With HSE06 hybrid DFT, we obtain for triclinic ordered In₁.₅Ga₀.₅S₃ [P1, No. 1] (remark: doubtful: the cell and its end members may not have kept one structure) an excess enthalpy over a mechanical mixture of Cc Ga₂S₃ and Cc In₂S₃ of 11 meV atom⁻¹.
With TPSS, we obtain for monoclinic InGaS₃ [Cc, No. 9] (remark: doubtful: the cell and its end members may not have kept one structure) an excess enthalpy over a mechanical mixture of Cc Ga₂S₃ and Cc In₂S₃ of 14.04 meV atom⁻¹.